TiPt3/AlGaAs2 (110) by r²SCAN with HSE06 band edges (remark: this method failed its lab check) → Schottky barrier to the conduction band 0.74 eV, Schottky barrier to the valence band 1.00 eV
Ta/BeTe (110) by r²SCAN with HSE06 band edges (remark: this method failed a lab check: a barrier's change between two contacts on one III–V crystal; this method failed a lab check: a barrier's change between two nitrides or other such compounds on Si or Ge) → Schottky barrier to the conduction band 1.13 eV, Schottky barrier to the valence band 1.28 eV
Sn (100) [I4_1/amd]/CaF2 (111) [Fm-3m] Schottky contact by r²SCAN+rVV10 with HSE06 band edges (remark: this method failed a lab check: a barrier's change between two metals on one substrate) → Schottky barrier to the conduction band 3.73 eV, Schottky barrier to the valence band 5.77 eV
Mg5Ga2/AlN (0001) by r²SCAN with HSE06 band edges (remark: this method failed its lab check) → Schottky barrier to the conduction band 2.35 eV, Schottky barrier to the valence band 3.26 eV
Mo5Si3 (110) [I4/mcm]/TiO2 (100) [P4_2/mnm] Schottky contact by r²SCAN+rVV10 with HSE06 band edges (remark: this method failed a lab check: a barrier's change between two metals on one substrate) → Schottky barrier to the conduction band 0.46 eV, Schottky barrier to the valence band 2.91 eV
Im-3m Nb(100) on Fm-3m MgO(100) by r²SCAN+rVV10 with HSE06 band edges (remark: this method failed a lab check: a barrier's change between two metals on one substrate) → Schottky barrier to the conduction band 2.05 eV, Schottky barrier to the valence band 4.64 eV
CrB2 on c-BN(001) by r²SCAN with HSE06 band edges (remark: this method failed its lab check) → Schottky barrier to the conduction band 2.78 eV, Schottky barrier to the valence band 3.00 eV
Ga (010)/diamond-type C (001) interface by r²SCAN+rVV10 with HSE06 band edges → Schottky barrier to the conduction band 4.45 eV